DFT results

At the r2SCAN level, RhAuCuZn (F-43m) shows a density of electronic states g(E) within roughly 0.2 eV on either side of the Fermi level of 0.202 states/eV per atom and a ⟨vF⟩ of 8.612 10⁵ m/s.

According to LDA, FeSb₂ (Pnnm) has a density of electronic states g(E) within roughly 0.2 eV on either side of the Fermi level of 0.510 states/eV per atom.

At the rMS-RPBEl level, a (110)-oriented B19 MoPt surface (4.6 Å thick film) shows a density of electronic states g(E) within roughly 0.2 eV on either side of the Fermi level of 0.982 states/eV per atom.

At the HSEsol level, a (110)-oriented Y₃Au₂Zn surface (P4/mmm) (10.1 Å thick film) shows a density of electronic states g(E) within roughly 0.2 eV on either side of the Fermi level of 0.625 states/eV per atom.

At the optB86b-vdW level, a (010)-oriented Mg₂B surface (C2/m) (9.4 Å thick film) (remark: doubtful) shows a density of electronic states g(E) within roughly 0.2 eV on either side of the Fermi level of 0.355 states/eV per atom.

At the r2SCAN level, a (110)-oriented AgAu₃Sn surface (C2/c) (9.1 Å thick film) shows a density of electronic states g(E) within roughly 0.2 eV on either side of the Fermi level of 0.251 states/eV per atom.

At the v2-sregTM level, a (101̄0)-oriented Ta₂Ni₃Al surface (P6₃/mmc) (8.4 Å thick film) shows a density of electronic states g(E) within roughly 0.2 eV on either side of the Fermi level of 1.345 states/eV per atom.

At the HSE06 level, a (110)-oriented Ag₄Cu surface (Pmmm) (6.8 Å thick film) (remark: doubtful) shows a density of electronic states g(E) within roughly 0.2 eV on either side of the Fermi level of 0.294 states/eV per atom.

At the optPBE-vdW level, a (112̄0)-oriented Au₅CuSn₆ surface (P3̄1m) (11.2 Å thick film) shows a density of electronic states g(E) within roughly 0.2 eV on either side of the Fermi level of 0.456 states/eV per atom.

At the PBEsol level, the (001) surface of NbNi2 (Cmcm) (11.0 Å film) shows a density of electronic states g(E) within roughly 0.2 eV on either side of the Fermi level of 0.653 states/eV per atom.

According to EV93, a (010) film of V3W3Cr2 (about 8 Å thick ({110} on the underlying tetragonal axes), with Mo for the outermost V) has a density of electronic states g(E) within roughly 0.2 eV on either side of the Fermi level of 0.793 states/eV per atom.

At the sX-LDA level, PrAgPb (P63mc) (remark: not the ground state) shows a density of electronic states g(E) within roughly 0.2 eV on either side of the Fermi level of 0.157 states/eV per atom, a DOS spin polarization near EF of 39.25 % and a maximum atom-resolved spin moment of 1.936 μ_B.

At the HSE06 level, CaZn₂Al₂ (P4/nmm) (remark: doubtful) shows a density of electronic states g(E) within roughly 0.2 eV on either side of the Fermi level of 0.273 states/eV per atom.

According to PBEsol, the (010) surface of In2AlSb3 (Cmc21) (9.1 Å film) (remark: doubtful) has a density of electronic states g(E) within roughly 0.2 eV on either side of the Fermi level of 0.418 states/eV per atom.

At the r2SCAN level, ScMo₅ (C2/m) shows a density of electronic states g(E) within roughly 0.2 eV on either side of the Fermi level of 0.657 states/eV per atom.

According to vdW-DF3-opt2, a (110)-oriented Ru₂NiCu surface (P4/mmm) (7.2 Å thick film) has a density of electronic states g(E) within roughly 0.2 eV on either side of the Fermi level of 1.703 states/eV per atom.